Computed values

(101)-oriented RbCaF3 surface (#127), 14.5 Å slab / DFT (PBEsol) / surface energy σ: 0.63 J/m²
(11-20)-oriented RhNiCu2 surface (#166), 7.7 Å slab / r2SCAN meta-GGA / surface energy σ: 2.07 J/m²
KSrRhH6 (#216) / HSE06 hybrid DFT / calculated electronic band gap: 4.38 eV
YAgPd6O8 (#200), neutral oxygen self-interstitial, 32-atom supercell / vdW-DF3-opt2 / calculated energy gap between occupied and unoccupied states: 0.000 eV
(110)-oriented AgCu5 surface (#123), 7.5 Å slab / HISS (remark: doubtful) / DOS near EF (about ±0.2 eV): 0.240 states/eV per atom
VSnS3Te (#156), neutral sulfur-on-tellurium antisite defect, 24-atom supercell / HSE06+D3(BJ) / DOS near EF (about ±0.4 eV): 0.120 states/eV per atom / spin polarization near the Fermi level: 21.42 % / total spin moment per cell: 5.44 μB / maximum spin magnetic moment on a single atom: 1.728 μB
Fe2Co5Ni2Si (#123) / DFT (PBEsol) / calculated electronic band gap: 0.00 eV
ScPt2Si2 (P4/nmm), Ni substituting for Si (4-fold site), 1 in 16 / r2SCAN meta-GGA / DOS near EF (about ±0.4 eV): 0.488 states/eV per atom